First-principles data

When an ordered monolayer of the phosphonic acid C4H11O3P (R-PO(OH)2 → RPO3H* + H*, R = butyl, H* on a surface anion) on bare wurtzite ZnO(10-10) (2.39 molecules per nm², 2 per cell) is calculated with r2SCAN+rVV10 on rev-vdW-DF2 geometries (remark: not checked against measurements; protons moved, so the layer isn't quite the equation's product), the reaction energy per molecule (from the uncoated surface and the gas, negative if favourable) is -3.91 eV.
When the reaction MoO2Br2 → MoO2Br2* (in which the surface's Si-N bond parts) at a full inhibitor layer of acetic acid (bound by AcOH + NH2* → C2H3O2* + NH3; 4.3 per nm²), less one molecule per cell, on a-Si$_{3}$N$_{4}$ surface bearing 4.3 NH$_{2}$ groups and 4.3 NH groups per nm² (1.16 nm² slab cell, gas phase at 10 Pa) is calculated with transition-state theory on HSE06-D3(BJ)//r2SCAN+rVV10 (remark: not checked against measurements; its edge-sharing tetrahedra may be unusually reactive; one patch of a glass that a learned potential made; the product can fall back, so it assumes a further step that takes 1 s; the slab has a lower form; with estimated vibrations), the log10 of the net rate per site in s⁻¹, ignoring competing reactions (250 °C) is -1.2, the log10 of the net rate per site in s⁻¹, ignoring competing reactions (400 °C) is -3.4 and the log10 of the net rate per site in s⁻¹, ignoring competing reactions (550 °C) is -5.2.
We ran r2SCAN+rVV10 on a slab model of the monoclinic ZrO$_{2}$ (111) surface (P21/c, free-standing, 5 cation layers) (NH substituted for O on both faces, 4 per face per 49 Å² cell) (remark: not checked against measurements) and found that its effective coordination number in cation layer 1 (counted from the surface, mean of both faces) is 5.6, its effective coordination number in cation layer 2 (counted from the surface, mean of both faces) is 6.7 and its effective coordination number in cation layer 3 (counted from the surface, mean of both faces) is 6.7.
We ran B3LYP-D4/C-PCM on the transition state in the aqueous cleavage of the Si-O bond of Si(CH3)(OH)2-OSiH3 (a cluster model of a low-k organosilicate) by water (helped by HF) (3 further explicit waters, etchant at 1 mol/L, direct path with no adduct; at this point: Si-O forms, Si-O breaks and 5 H transfers) and found that its Si-O distance (bond to the leaving group) is 1.871 Å, its magnitude of the imaginary frequency is 282 cm-1, its Si-O distance (forming bond) is 1.834 Å and its angle between the forming bond and the bond to the leaving group is 176 degrees.
We ran rev-vdW-DF2 on the surface reaction TaI(ads) → Ta(ads) + I(ads) on Si-terminated TaSi$_{2}$(10-12) (remark: this method missed its lab check; the surface itself rearranges) and found that its activation barrier from the adsorbed reactant is 1.49 eV.
We ran ωB97M-V/SMD//B3LYP-D4 on the third intermediate in the aqueous cleavage of the Si-O bond of Si-OH at a corner of the cage Si4O6, whose other corners bear H (a cluster model of SiO2) by F⁻ (3 further explicit waters, etchant at 1 mol/L, associative path; at this point: adduct) and found that its Si-O Wiberg bond order (bond to the leaving group) is 0.34, its intrinsic atomic orbital charge on the central Si is 1.84 e, its intrinsic atomic orbital charge on the leaving O is -0.70 e and its Si-F Wiberg bond order (new bond) is 0.50.
When a Zn atom (bonded to 4 O; 3.60 Å from the defect) at an O vacancy holding one H (charge +1; as H on metal; the missing O was bonded to 1 Ga and 3 Zn; nearest metals Ga at 1.7 Å, Zn at 2.0 Å, Zn at 2.3 Å, Zn at 2.6 Å and Ga at 3.8 Å) in low-density a-InGaZnO$_{4}$ model with ρ = 4.75 g·cm⁻³ is calculated with LAK on r2SCAN geometries (remark: such values missed their lab check; a learned potential made the glass), the quadrupole coupling C_Q of ⁶⁷Zn is 24.4 MHz.
When an O atom (bonded to 2 In and 2 Zn at 2.04 to 2.16 Å) in amorphous oxide of In and Zn in the atomic ratio 1:3 (defect-free, melt-quenched sample 3) is calculated with LAK on r2SCAN geometries (remark: such values missed their lab check; a learned potential made the glass), the quadrupole coupling C_Q of ¹⁷O is 2.06 MHz.